Computed values

At the MACE-MPA-0+D3(BJ) (machine-learned potential) level, a neutral O vacancy in InPO4 (space group I41/amd) (36-atom cell, from the pure elements) shows an E_f of 4.30 eV.
According to HSE06, CaRuNiSi2 (space group I-4m2) (remark: doubtful: it includes the strain energy of another functional's geometry) has an E_f of -0.75 eV atom⁻¹.
According to HSE06, NaCaP(110) (space group F-43m, #216) (9.5 Å film) has an ionization energy of 4.20 eV.
At the SOGGA11 level, ZrTiTa2Ge2 (space group Cmcm) shows a calculated bandgap energy of 0.00 eV.
At the HSEsol level, Mn2Ga2Si (space group P-3m1, #164) shows a DOS within ~0.2 eV of EF of 0.519 states/eV per atom, a spin polarization near EF of -62.60 % and a largest atomic spin magnetic moment of 3.100 μ_B.
According to PBEsol, Li2TlAsS4(100) (space group I-42m, #121) (9.9 Å film) has a conduction band minimum below the vacuum level of 4.41 eV.
At the TPSS level, Ca2NbN3 (space group C2/c, #15) shows a calculated bandgap energy of 1.16 eV.
According to PET-OMat-S+D3(BJ) (machine-learned potential), K2AgAuS2 (space group C2/m, #12) has a lowest optical-branch frequency at the BZ center (negative for an imaginary mode) of 58.66 cm^-1.
According to PBEsol, Ti3W(001) (space group Cmcm, #63) (8.8 Å film) has a WF of 4.43 eV.
According to r2SCAN, Ti4MnIr (space group P4/mmm, #123) has a magnetic moment of 0.18 μB per atom.
According to r2SCAN0, Cs2PtI2Br2 (space group Pmm2, #25) has a volume per atom of 46.6 Å3/atom.
According to r2SCAN, Cu2HgSiS3Se(010) (space group Cm, #8) (11.6 Å film) has an ionization energy of 5.69 eV.
At the LDA level, MoRh2Co(100) (space group I4/mmm, #139) (3.8 Å film) (remark: doubtful) shows a spin polarization near EF of -17.25 %.
At the r2SCAN+rVV10 level, ScSbSe2Te (space group Cm, #8) shows a harmonic mean of the directional hole effective masses of 0.295 mₑ.
According to BEEF-vdW, Ta8Ru(110) (space group I4/mmm, #139) (13.8 Å film) (remark: doubtful: it includes the strain energy of another functional's geometry) has a surface energy per unit area of 2.72 J/m^2.
According to HSE06, the (110) surface of Sr2Sn3O8 (space group C2/m) (16.7 Å film) has a surface energy per unit area of 1.02 J/m^2.